Crystal & Case & Theory & Isotropic HFCC for ¹³C [MHz] & Dipolar part of the ¹³C hyperfine interaction, (A∥ − A$_{iso}$)/2 [MHz] & N↑ − N↓ in the atom's Voronoi cell [electrons] \\
\hline
4H-silicon carbide & (H$_{i}$ + C$_{Si}$) complex, 4H polytype, charge 0, spin 1/2, on the hexagonal site of Si, about Cs symmetry, nucleus: C with 1 C at 1.57 Å and 3 Si at 1.91 to 2.00 Å, 1.57 Å from the atom with the most spin & DD-PBE0 on HSE06 geometries & -19.3 & -0.70 & 0.004 \\